RhCo (P-6m2), (11-20) surface, 6.5 Å film by DFT (PBEsol) => magnetic moment 1.37 μ_B/atom
ScInAl2N4 (P3m1), (11-20) face, 5.0 Å film by PET-MAD-S 1.6 (machine-learned potential) => surface energy per unit area 1.73 J/m²
Cu2PdSn (P21/m), (010) surface, 4.4 Å film by r2SCAN meta-GGA => mean distance to the closest neighbouring atom 2.595 Å, distance between the top and bottom atomic planes of the slab 2.606 Å, shortest interatomic distance 2.519 Å
CdZnSSe (P3m1), neutral Se vacancy (next to 4 Cd), 32-atom cell, from the pure elements by SCAN (remark: doubtful: it includes the strain energy of another functional's geometry) => defect formation enthalpy ΔHf 2.59 eV